Calculated properties

When acetylacetone (enol) adsorbed on α-quartz SiO2(0001) with 9.7 geminal silanols per nm² (intact molecule, surface coverage 0.70 nm^-2) is calculated with r2SCAN+rVV10, the shortest hydrogen bond (O-H···O, from the surface's H to the acceptor) is 1.59 Å, the largest change in O-H bond length on adsorption is -0.021 Å, the largest change in C-O bond length on adsorption is 0.014 Å and the largest change in C-C bond length on adsorption is -0.011 Å.